Se (P3121), +1.5% biaxial strain in the (0001) plane / r²SCAN+rVV10 / wavenumber of the lowest-lying optical phonon at the Brillouin zone centre (negative if imaginary): 104.5 cm^-1
ordered Sn0.5Si0.5 (F-43m, no. 216), biaxially strained by -4.5% in the (111) plane, cell otherwise fixed / PBEsol / wavenumber of the lowest-lying optical phonon at the Brillouin zone centre (negative if imaginary): 374.6 cm^-1
Sb2Te3 (Pnma) / PBE+D3(BJ) / wavenumber of the lowest-lying optical phonon at the Brillouin zone centre (negative if imaginary): 12.09 cm^-1
CdN2Si (R3m, no. 160), biaxially strained by +1% in the (0001) plane, cell otherwise fixed / PET-MAD-S 1.6 (machine-learned potential) / wavenumber of the lowest-lying optical phonon at the Brillouin zone centre (negative if imaginary): 128.1 cm^-1